Calculated properties

Calculations on Cu<sub>2</sub>CdGeSe<sub>3</sub>S (Cm) with Boltzmann equation in r2SCAN yield a fraction of the phonon thermal conductivity carried by interband tunneling at 300 K (r2SCAN BTE) of 2.61 %, a κ<sub>ph</sub> anisotropy ratio (max/min, 300 K, r2SCAN-BTE) of 1.23, a lowest principal lattice thermal conductivity at 300 K from the phonon Boltzmann equation with r2SCAN force constants of 3.60 W/(m·K), a r2SCAN average phonon linewidth-to-frequency ratio at 300 K of 3.6 % and a r2SCAN BTE lattice thermal conductivity at 300 K, averaged over x, y and z of 3.98 W/(m·K). Calculations on ordered Mg<sub>0.25</sub>Zn<sub>0.75</sub>Se (I-42m) with strained cells' levels (r2SCAN, without spin-orbit coupling) yield a CBM deformation potential E<sub>def</sub> of 5.4 eV. With HSE06, we obtain for BaTe<sub>2</sub> (I4/mcm) a computed electronic band gap of 1.12 eV. With HSE06, we obtain for SmAsTe (Pnma) (remark: 4f levels left out) a computed electronic band gap of 0.48 eV. Calculations on La2InTe (Cmcm) (temperature: 300, mass of: La, mass: 45.0) with Boltzmann equation in r2SCAN, with La's mass set to 45 yield a mean phonon Γ/ω at 300 K (r2SCAN BTE, atomic mass of one species altered) of 0.99 %, a wave-like tunneling fraction of the lattice thermal conductivity at 300 K from the Boltzmann transport equation in r2SCAN with the mass of one element altered of 1.65 %, a four-phonon contribution to the total scattering rate of heat-carrying phonons at 300 K with one element's mass modified (BTE, r2SCAN) of 11.2 % and a mean free path Λ<sub>50</sub> at which the normalized cumulative κ<sub>lat</sub> reaches 0.5 (r²SCAN BTE, one element's mass modified, T = 300 K) of 67.0 nm. Calculations on VS (P6<sub>3</sub>/mmc) with r2SCAN yield a bulk modulus B of 97 GPa. Calculations on Ba2Cu6P5 (I4/mmm) with r2SCAN+rVV10 yield a ρ of 5.85 g/cm3, an energy relative to competing phases of 33 meV per atom, a cohesion energy of 4.14 eV/atom and a N(E<sub>F</sub>) of 0.44 per eV per atom. With HSE06, we obtain for TbCuO<sub>2</sub> (R-3m) (remark: 4f levels left out) a computed electronic band gap of 3.87 eV. Calculations on åkermanite-type Ba<sub>2</sub>CoGe<sub>2</sub>O<sub>7</sub> with r2SCAN+U yield a formation energy of -2.38 eV/atom. Calculations on Zr3WN6 (Cmc21) with r2SCAN+rVV10 yield a magnetic moment of 0.00 Bohr magnetons per atom. Calculations on ScZr2Bi (Cmcm) with linear response in r2SCAN yield an electron-phonon coupling constant λ of 0.49. With Meep, on r2SCAN, we obtain for Ba7Sn3O2 (Cmmm) an extinction ratio of the wire grid at 193 nm of 4.3 dB and an optical transmission through the wire-grid polarizer (WGP) at 193 nm of 17 %. With phonons alone in r2SCAN, at 300 K, we obtain for Pr2C2H (C2/c) an electron λ<sub>mfp</sub> (300 K, r2SCAN, any SOC correction applied) of 5.8 nm and a r2SCAN electron-phonon resistivity at 300 K, SOC-corrected where applicable of 72.37 micro-ohm cm. With r2SCAN, we obtain for Sc<sub>5</sub>As<sub>2</sub>Se<sub>4</sub> (C2/m) a phonon-limited resistivity at 300 K along the most conductive direction (r2SCAN) of 23.74 micro-ohm cm. Calculations on a Hf<sub>3</sub>Zr<sub>2</sub>Si<sub>4</sub>(101) slab (P4<sub>1</sub>2<sub>1</sub>2) with r2SCAN yield an E<sub>surf</sub> of 2.01 J m-2. With r2SCAN+U+rVV10, we obtain for Sr3Fe3SbSi2O14 (P321) a bulk modulus B of 104 GPa.